| Compound | Space group | Case | Functional | Result |
|---|---|---|---|---|
| Li9Zr2N6 | C2 | - | r2SCAN | density ρ 2.90 g/cc; ΔE vs. competing phases 97 meV/atom; E_coh 4.05 eV atom⁻¹; DOS at the Fermi level 0.24 per eV per atom |
| lithium manganese silicate (Li2MnSiO4) | Pm | - | r²SCAN+U | density ρ 3.13 g/cc |
| TbIrAl4Si2 | P4/mmm | no spin | PBE | density ρ 5.97 g/cc; DOS at the Fermi level 0.26 per eV per atom |
| NaMgFeF6 | Pm | - | r²SCAN+U | density ρ 3.26 g/cc; ΔE vs. competing phases 27 meV/atom |